[HSE06+D3] MgCrC2O6 [C2/m]: calculated direct band gap = 3.45 eV, density = 2.91 g/cm³
[r2SCAN+U] NiIn2GeO6 [Pc]: calculated direct band gap = 2.01 eV
[r2SCAN] CoPdGe [Cmcm]: bulk modulus K = 160 GPa
[r2SCAN] ScMoN2 [P6_3mc]: net magnetization = 0.00 μB per atom